Simulation summary

| Formula | System | Functional | Remark | Result |
|---|---|---|---|---|
| freestanding Hf₀.₅Zr₀.₅O₂ membrane with (001) faces and 6 cation layers, derived from the antipolar orthorhombic Pbca polymorph | indexed on a 10.0 × 5.2 × 5.1 Å cell, Hf and Zr in alternate planes, bare, doped with 1 Sr for Hf and 1 O vacancy per 53 Å² cell, dopants in the outermost cation layer | one-shot HSE06 on r2SCAN+rVV10 orbitals and geometries | not checked against measurements; the k-mesh can miss a band edge | ionisation energy (face near the dopants) 7.10 eV; ionisation energy (far face) 7.79 eV; electron affinity (face near the dopants) 2.01 eV; electron affinity (far face) 2.71 eV; calculated band gap (counting any surface states) 5.1 eV |
| rock salt ZnO with Sn on 4.17% of the cation sites and compensating vacancies on 4.17% of the cation sites | stress-free, one quasi-random Zn44Sn2O48 cell | r²SCAN | the same calculation in r2SCAN+rVV10 missed its lab check | energy relative to the wurtzite phase 121.5 meV per formula unit |
| bare β-Si3N4(0001) | C atom (bonded to 2 C and F) of intact adsorbed hexafluorobutadiene, coverage 0.67 per nm² | r2SCAN on r2SCAN+rVV10 geometries | the surface is metastable, as it has a lower form; at best metastable, as a reacted form is lower | Bader charge of C (ground state) 0.58 e |
| a-InGaZnO₄ | metal with the most spin at an O vacancy holding one H (charge 0; with one electron trapped on metals) | r²SCAN | not checked against measurements; a learned potential made the glass; this method's Ga and In couplings were 30 to 70% too small in two measured radicals; the isotropic part lacks core polarization; such forms are almost never the stable ones; most sites may ionize in a larger cell; some sites aren't minima in HSE06; some sites have a separate and much higher structure than the next lower charge's | isotropic ⁶⁹Ga hyperfine coupling (mean over 9 sites where that is Ga) 2448 MHz; isotropic ⁶⁹Ga hyperfine coupling (lowest of 9 sites where that is Ga) 865 MHz; isotropic ⁶⁹Ga hyperfine coupling (highest of 9 sites where that is Ga) 3436 MHz; scatter (1σ) of the isotropic ⁶⁹Ga hyperfine coupling (over 9 sites where that is Ga) 797 MHz |
| gas-phase protolysis Si(CH3)4 + CH3C(O)OH → Si(CH3)3(OC(CH3)(O)) + CH4 | - | ωB97X-D3(BJ) | - | Si-O distance (new bond in the first product) 1.71 Å; Si-O Mayer bond order (new bond in the first product) 1.00; Hirshfeld charge on the Si in the first product 0.45 e; H-C distance (new bond in the second product) 1.10 Å; H-C Mayer bond order (new bond in the second product) 1.00 |
| amorphous In-Ga oxide (In:Ga = 2:1) | O atom (of a hydroxyl; neighbours Ga at 1.94 Å (which has 5 O), In at 2.26 Å (4 O), In at 2.50 Å (6 O); H at 0.983 Å; 0.98 Å from the defect) at interstitial H (charge -1; as a hydroxyl; nearest metals Ga at 2.5 Å, In at 2.7 Å, In at 2.8 Å, In at 3.0 Å and In at 3.1 Å) | LAK ΔSCF on r2SCAN geometries | a learned potential made the glass; it may ionize in a larger cell; metals trap two of the electrons, and in HSE06 such forms are almost never as stable as charge +1; includes a lasting rearrangement of the glass; without the cell's charged background, about 0.2 eV higher per unit of positive charge | core-level O 1s binding-energy shift (relative to its element's mean in the defect-free film) 0.88 eV |
| amorphous Si4O5N2 | reaction Si-N + H2 → Si-H + H-N of one molecule with one Si-N bond, at one 1.73 Å bond picked as typical, with the attacked Si bonded to 2 O and 2 N, and the leaving N to 3 Si at angles of 131° and 131° to the bond | transition-state theory on r2SCAN+rVV10 | not checked against measurements; a learned potential made the glass; rough, as the saddle's unstable mode wasn't resolved; the attacked bond doesn't fully break; a higher saddle may lie on the way; no tunnelling or back reaction | log10 of the prefactor in s⁻¹ (including the zero-point term, 900 °C) 10.4 |
| the Σ37 (610)[001] symmetric tilt grain boundary in fcc Au | - | PBEsol + Landauer transport | the same calculation in r2SCAN missed its lab check; a lower structure may exist | specific resistance 0.198 fΩ m²; mean electron reflection probability 14.8 %; Landauer conductance per area 0.7467 ×10¹⁵ S/m² |